{"compound": "SrSc2Pt9", "space_group": "R-3m", "method": "r2SCAN", "N(EF) including spin-orbit coupling [per eV per atom]": 0.72}
{"compound": "Ir3 La3 Sb4", "space_group": "I-43d, #220", "method": "r2SCAN", "N(EF) including spin-orbit coupling [per eV per atom]": 0.81}
{"compound": "La2PtAu3Ge4", "space_group": "P-4m2", "method": "r2SCAN", "N(EF) including spin-orbit coupling [per eV per atom]": 0.43}
{"compound": "Ga3 Ge2 Pt1 Sc1 Y2", "space_group": "Amm2, #38", "method": "r2SCAN", "N(EF) including spin-orbit coupling [per eV per atom]": 0.46}
{"compound": "La2Pt4GeSb3", "space_group": "P-4m2", "method": "r2SCAN", "N(EF) including spin-orbit coupling [per eV per atom]": 0.42}
{"compound": "Ba1 Pb6 Rh3", "space_group": "Cmcm, #63", "method": "r2SCAN", "N(EF) including spin-orbit coupling [per eV per atom]": 0.42}
{"compound": "Ag8 Mg1 Sn2", "space_group": "C2/m, #12", "method": "r2SCAN", "N(EF) including spin-orbit coupling [per eV per atom]": 0.26}
{"compound": "Bi1 La1 Te1 Y1", "space_group": "R3m, #160", "method": "r2SCAN+rVV10", "N(EF) including spin-orbit coupling [per eV per atom]": 0.43}
{"compound": "Hf3Zr3CoSb2", "space_group": "P-62m", "method": "r2SCAN", "N(EF) including spin-orbit coupling [per eV per atom]": 0.65}
{"compound": "Au4 Mn1 Pd7", "space_group": "P-1, #2", "method": "r2SCAN", "N(EF) including spin-orbit coupling [per eV per atom]": 0.48}
{"compound": "W9C4", "space_group": "R32", "method": "r2SCAN", "N(EF) including spin-orbit coupling [per eV per atom]": 0.40, "cohesive energy including spin-orbit coupling [eV/atom]": 7.57}
{"compound": "Ag3Pd3IrO8", "space_group": "C2/m", "method": "r2SCAN", "N(EF) including spin-orbit coupling [per eV per atom]": 0.23}